Computed values

| formula | symmetry | functional | magnetization M [μ_B/atom] |
|---|---|---|---|
| CsTlWO4 | C2/c, No. 15 | DFT-r2SCAN | 0.00 |
| LiPa7P4S12 | P1, No. 1 | r2SCAN+rVV10 | 0.00 |
| CsZnIn2Sb3 | P42/mmc, No. 131 | r2SCAN+rVV10 | 0.00 |
| CaCuSi | P63/mmc, No. 194 | r2SCAN+rVV10 | 0.07 |
| Mn3CuAg | P4/nmm, No. 129 | DFT-r2SCAN | 0.00 |
| Ge2Br3Cl | P21 | optB86b-vdW | 0.00 |
| MgRh4Al3 | Im-3m, No. 229 | DFT-r2SCAN | 0.00 |
| AcB6 | Pm-3m | DFT-r2SCAN | 0.00 |
| Mo2AlB2 | P4/mbm, No. 127 | DFT-r2SCAN | 0.00 |
| Sb2O3 | P42/nmc, No. 137 | r2SCAN+rVV10 | 0.00 |
| CdSn2F6 | P1 | DFT-r2SCAN | 0.00 |
| ZnGa2P4 | Pna21, No. 33 | DFT-r2SCAN | 0.00 |
| RbNbMoO6 | R3m | DFT-r2SCAN | 0.00 |
| LaCd3InSe5 | P3m1, No. 156 | DFT-r2SCAN | 0.00 |
| LaCuZnAs2 | P3m1, No. 156 | r2SCAN+rVV10 | 0.00 |
| RbCdScSe3 | Cmcm, No. 63 | DFT-PBEsol | 0.00 |